Computed values

We ran DFT-LDA on Sc3Si in Pm-3m and found that its DOS within ~0.4 eV of EF is 1.399 states/eV per atom.
We ran DFT-LDA on Sn3Ta2SSe9 in P3m1 and found that its DOS within ~0.4 eV of EF is 0.293 states/eV per atom.
We ran DFT (PBEsol) on CoGe2 in Cmce (-1% uniaxial strain along [100]) and found that its DOS within ~0.4 eV of EF is 0.439 states/eV per atom, its strain energy is 0.911 meV/atom and its uniaxial stress (tension positive) is -1.974 GPa.
When AuSn2Sb3 in Cc is calculated with DFT (r2SCAN), the DOS within ~0.4 eV of EF is 0.161 states/eV per atom.
We ran DFT (r2SCAN) on TiSn2NbSe8 in P3m1 (keeping the TiSn2NbS8 lattice) and found that its DOS within ~0.4 eV of EF is 0.257 states/eV per atom.
When Sb6SeS5 in P1 (at 2 GPa) is calculated with DFT-LDA, the DOS within ~0.4 eV of EF is 0.177 states/eV per atom.
When ordered Sr1.5Ca1.5Zn in Pmmm is calculated with WC, the DOS within ~0.4 eV of EF is 0.877 states/eV per atom.
When Al7N3P3As in Imm2 (keeping the Ga7N3P3As lattice) is calculated with DFT (PBEsol), the DOS within ~0.4 eV of EF is 0.053 states/eV per atom.
When PbRuO3 in Pnma (at 6 GPa) is calculated with hybrid DFT (HSE06), the DOS within ~0.4 eV of EF is 0.163 states/eV per atom, the spin polarization around the Fermi energy is -98.01 % and the largest on-site spin moment is 1.220 Bohr magnetons.
When Ag9Al5Cd in R3 is calculated with DFT (r2SCAN), the DOS within ~0.4 eV of EF is 0.289 states/eV per atom.
When Pd5P in Cmme is calculated with LAK, the DOS within ~0.4 eV of EF is 0.779 states/eV per atom.
When MgZr2Pt4Zn in R3m (R3m order with 25% unlike pairs) is calculated with HSEsol, the DOS within ~0.4 eV of EF is 0.392 states/eV per atom.
We ran r2SCAN-L on Pt2Al in Pnma (+0.5% biaxial strain in the (100) plane) and found that its DOS within ~0.4 eV of EF is 0.363 states/eV per atom.
We ran r2SCAN+D3(BJ) on TiTa3SSe7 in Pm and found that its DOS within ~0.4 eV of EF is 0.595 states/eV per atom.
When Nb2SSeTe2 in P3m1 (ordered, space group P3m1, 10% unlike pairs) is calculated with r2SCAN+rVV10, the DOS within ~0.4 eV of EF is 0.678 states/eV per atom and the energy difference ΔE with respect to the P3m1 arrangement having 0% dissimilar-atom pairs is -3.526 meV/atom.
When Fe13Ge3 in Pm-3m (-3% uniaxial strain along [111]) is calculated with DFT (r2SCAN), the DOS within ~0.4 eV of EF is 0.658 states/eV per atom, the spin polarization around the Fermi energy is -40.27 % and the largest on-site spin moment is 2.727 Bohr magnetons.